Q: What does rev-vdW-DF2 give for a 2D form of HfZrS4 in C2/m (2 layers thick)?
A: The EA is 5.48 eV.

Task: estimate the r2SCAN result for a (0001)-oriented surface of corundum-type Ga2O3 (9.0 Å thick).
Answer: EA 3.53 eV
When Ga2O3 (C2/m) is measured, the electron affinity is 4 eV (approximate).